Computed values

α-quartz SiO2 (P3221), F on O's site next to Sn on Si's site, net spin 1 μB at charge 0 and 0 μB at charge -1, in a metastable form at charge 0 by r2SCAN + one-dimensional multiphonon theory with HSE06 coupling (remark: it has rearranged away from the named sites; one vibration describes it poorly; other routes probably dominate; such values missed their lab check badly, and real capture can be far faster) → hole capture cross section by direct multiphonon emission at 300 K for the defect in charge state -1 1e-20 cm²
monoclinic HfO₂ (P2₁/c), nitrogen–vacancy complex (N_O–Vac_O), O sites: CN = 4 to Hf, d_avg = 2.20 Å, and CN = 4 to Hf, d_avg = 2.20 Å, M = 0 μB (q = -1), 1 μB (q = -2), metastable at q = -2 by DD-r2SCAN + one-dimensional multiphonon theory with HSE06 coupling (remark: the pair isn't bound at some charges; from an extrapolated curve; such values missed their lab check badly, and real capture can be far faster) → direct MPE electron capture cross section at 300 K (initial charge -1) 1.2e-16 cm²
beta-Si₃N₄, magnesium–silicon complex (Mg_Si–Si_N), 3-fold Si-coordinated N site, mean distance 1.74 Å, total magnetic moment 0 μB for q = -1 and 1 μB for q = -2, metastable configuration for q = -1 by DD-r2SCAN + one-dimensional multiphonon theory with HSE06 coupling (remark: depends on where the coupling is taken; such values missed their lab check badly, and real capture can be far faster) → direct MPE electron capture cross section at 300 K (initial charge -1) 2.7e-20 cm²
bixbyite In2O3 (Ia-3), F on O's site next to a vacancy of In, on the In site with 6 O neighbours at a mean 2.19 Å, net spin 1 μB at charge -1 and 0 μB at charge -2 by HISS + one-dimensional multiphonon theory with HSE06 coupling (remark: one charge is never the lowest (negative U); other routes probably dominate; such values missed their lab check badly, and real capture can be far faster) → direct MPE electron capture cross section at 300 K (initial charge -1) 1.3e-18 cm²
4H-SiC, phosphorus–carbon complex (P_C–Cᵢ), quasi-cubic (k) C site, total magnetic moment 0 μB for q = +3 and 1 μB for q = +2, metastable configuration for q = +3 by DD-r2SCAN + one-dimensional multiphonon theory with HSE06 coupling (remark: it has rearranged away from the named sites; the pair isn't bound at some charges; the carrier changes its orbital on the way; one vibration describes it poorly; from an extrapolated curve; other routes probably dominate; such values missed their lab check badly, and real capture can be far faster) → direct MPE electron capture cross section at 300 K (initial charge +3) 1.2e-24 cm²
α-Al2O3 (R-3c), Re on Al's site, net spin 1 μB at charge -3 and 0 μB at charge -4 by r2SCAN + one-dimensional multiphonon theory with HSE06 coupling (remark: one charge is never the lowest (negative U); an unsure charge correction; the repulsion is overstated; such values missed their lab check badly, and real capture can be far faster) → direct MPE electron capture cross section at 300 K (initial charge -3) 6.5e-20 cm²
Hf1 O4 Zr1 (Pc), vacancy–hydrogen complex (Vac_O–Hᵢ), on the O sublattice with 1 Hf and 2 Zr neighbours, average bond length 2.11 Å, total magnetization 0 μB for q = +1 and 1 μB for q = 0 by r2SCAN + one-dimensional multiphonon theory with HSE06 coupling (remark: one charge is never the lowest (negative U); from an extrapolated curve; near or past the s-wave limit, so it only shows fast capture; such values missed their lab check badly, and real capture can be far faster) → direct MPE electron capture cross section at 300 K (initial charge +1) 3.1e-14 cm²
zinc-blende GaAs (F-43m), tungsten interstitial (Wᵢ), net magnetization 3 μB (q = +3), 2 μB (q = +2) by HSE06 + one-dimensional multiphonon theory (remark: depends on where the coupling is taken; such values missed their lab check badly, and real capture can be far faster) → hole capture cross section by direct multiphonon emission at 300 K for the defect in charge state +2 1.6e-18 cm², hole capture cross section by direct multiphonon emission at 150 K for the defect in charge state +2 2.3e-19 cm², hole capture cross section by direct multiphonon emission at 450 K for the defect in charge state +2 3.1e-18 cm², hole capture coefficient Cp at 300 K by direct multiphonon capture, initial charge state +2 2.4e-11 cm³/s, thermal activation energy of σp near 300 K, hole capture by the defect in charge state +2 0.05 eV
β-Ga₂O₃, fluorine–vacancy complex (F_O–Vac_Ga), CN(Ga site) = 4 O at 1.84 Å on average, CN(O site) = 3 Ga at 1.91 Å on average, total moment 1 μ_B in the -1 charge state and 0 μ_B in the -2 charge state, using the metastable structure of the -1 charge state by HISS + one-dimensional multiphonon theory with HSE06 coupling (remark: the host also self-traps holes; from an extrapolated curve; other routes probably dominate; such values missed their lab check badly, and real capture can be far faster) → hole capture cross section by direct multiphonon emission at 300 K for the defect in charge state -2 5e-16 cm²
anatase (TiO₂), copper on the titanium site (Cu_Ti), net magnetization 2 μB (q = -1), 1 μB (q = -2) by HSE06 + one-dimensional multiphonon theory (remark: the carrier changes its orbital on the way; the host also self-traps holes; other routes probably dominate; such values missed their lab check badly, and real capture can be far faster) → hole capture cross section by direct multiphonon emission at 300 K for the defect in charge state -2 3.6e-19 cm², hole capture cross section by direct multiphonon emission at 150 K for the defect in charge state -2 3.5e-19 cm², hole capture cross section by direct multiphonon emission at 450 K for the defect in charge state -2 4.2e-19 cm², hole capture coefficient Cp at 300 K by direct multiphonon capture, initial charge state -2 3.5e-12 cm³/s, thermal activation energy of σp near 300 K, hole capture by the defect in charge state -2 0.01 eV
zircon-type HfSiO₄, tin on the hafnium site (Sn_Hf), net magnetization 1 μB (q = +1), 0 μB (q = 0) by DD-r2SCAN + one-dimensional multiphonon theory with HSE06 coupling (remark: from an extrapolated curve; such values missed their lab check badly, and real capture can be far faster) → hole capture cross section by direct multiphonon emission at 300 K for the defect in charge state 0 1.9e-15 cm²
wurtzite AlN (P63mc), Hf on Al's site, net spin 1 μB at charge 0 and 2 μB at charge -1 by DD-r2SCAN + one-dimensional multiphonon theory with HSE06 coupling (remark: the spin is unsure; such values missed their lab check badly, and real capture can be far faster) → direct MPE electron capture cross section at 300 K (initial charge 0) 1e-14 cm²
diamond-cubic Ge (Fd-3m), C on Ge's site next to C on Ge's site, net spin 0 μB at charge -2 and 1 μB at charge -3, in a metastable form at charge -2 by HSE06 + one-dimensional multiphonon theory (remark: the pair isn't bound at some charges; such values missed their lab check badly, and real capture can be far faster) → direct MPE electron capture cross section at 300 K (initial charge -2) 1.6e-16 cm², direct MPE electron capture cross section at 150 K (initial charge -2) 8.2e-17 cm², direct MPE electron capture cross section at 450 K (initial charge -2) 1.9e-16 cm², Cn (300 K, direct multiphonon capture, defect charge q = -2 before capture) 4e-09 cm³/s, activation energy of the electron capture cross-section near 300 K, charge state -2 0.02 eV
wurtzite GaN (P6₃mc), iron–hydrogen complex (Fe_Ga–Hᵢ), total magnetization (μB): 5 for q = +1, 4 for q = 0, metastable minimum for q = 0 by r2SCAN + one-dimensional multiphonon theory with HSE06 coupling (remark: the carrier changes its orbital on the way; from an extrapolated curve; other routes probably dominate; such values missed their lab check badly, and real capture can be far faster) → direct MPE electron capture cross section at 300 K (initial charge +1) 1.4e-14 cm²
monoclinic ZrO₂ (P2₁/c), cadmium on the zirconium site (Cd_Zr), net magnetization 1 μB (q = +1), 0 μB (q = 0) by r2SCAN + one-dimensional multiphonon theory with HSE06 coupling (remark: the same atoms are lower as another defect; the host also self-traps holes; from an extrapolated curve; such values missed their lab check badly, and real capture can be far faster) → hole capture cross section by direct multiphonon emission at 300 K for the defect in charge state 0 2.8e-16 cm²
bixbyite Sc₂O₃, fluorine on the oxygen site (F_O), net magnetization 0 μB (q = +1), 1 μB (q = 0) by r2SCAN + one-dimensional multiphonon theory with HSE06 coupling (remark: from an extrapolated curve; other routes probably dominate; such values missed their lab check badly, and real capture can be far faster) → direct MPE electron capture cross section at 300 K (initial charge +1) 7.9e-19 cm²